## Mg2Sn5 in Pmmn
r2SCAN meta-GGA results
interband part of Im ε(ω) at a photon energy of 3 eV: 12
interband part of Im ε(ω) at a photon energy of 5 eV: 2.6

## ScCu in Cmcm
r2SCAN meta-GGA results
interband part of Im ε(ω) at a photon energy of 0.5 eV: 93
interband part of Im ε(ω) at a photon energy of 0.75 eV: 64
interband part of Im ε(ω) at a photon energy of 1 eV: 36
interband part of Im ε(ω) at a photon energy of 1.25 eV: 34
interband part of Im ε(ω) at a photon energy of 1.5 eV: 21
interband part of Im ε(ω) at a photon energy of 2 eV: 10

## Nb5Ga2Ge in I4/mcm
r2SCAN meta-GGA results
interband part of Im ε(ω) at a photon energy of 0.5 eV: 74
interband part of Im ε(ω) at a photon energy of 0.75 eV: 45
interband part of Im ε(ω) at a photon energy of 1 eV: 39
interband part of Im ε(ω) at a photon energy of 1.25 eV: 31
interband part of Im ε(ω) at a photon energy of 1.5 eV: 26
interband part of Im ε(ω) at a photon energy of 2 eV: 25

## Pt2AlSi in P4mm
r2SCAN meta-GGA results
interband part of Im ε(ω) at a photon energy of 3 eV: 18
interband part of Im ε(ω) at a photon energy of 5 eV: 9.7

## Ca2ZrIr3 in P63/mmc
r2SCAN meta-GGA results
interband part of Im ε(ω) at a photon energy of 3 eV: 14
interband part of Im ε(ω) at a photon energy of 5 eV: 7.7

## delafossite EuCuO2
r²SCAN+U results
interband part of Im ε(ω) at a photon energy of 0.5 eV: 0.19
interband part of Im ε(ω) at a photon energy of 0.75 eV: 4.4
interband part of Im ε(ω) at a photon energy of 1 eV: 2.6
interband part of Im ε(ω) at a photon energy of 1.25 eV: 1.3
interband part of Im ε(ω) at a photon energy of 1.5 eV: 5.1
interband part of Im ε(ω) at a photon energy of 2 eV: 0.88

## Ba2La4Bi3N2 in I4/mmm
r²SCAN+rVV10 results
interband part of Im ε(ω) at a photon energy of 3 eV: 11
interband part of Im ε(ω) at a photon energy of 5 eV: 9.1

## LaGa5 in I4/mmm
r2SCAN meta-GGA results
interband part of Im ε(ω) at a photon energy of 0.5 eV: 68
interband part of Im ε(ω) at a photon energy of 0.75 eV: 55
interband part of Im ε(ω) at a photon energy of 1 eV: 54
interband part of Im ε(ω) at a photon energy of 1.25 eV: 43
interband part of Im ε(ω) at a photon energy of 1.5 eV: 40
interband part of Im ε(ω) at a photon energy of 2 eV: 28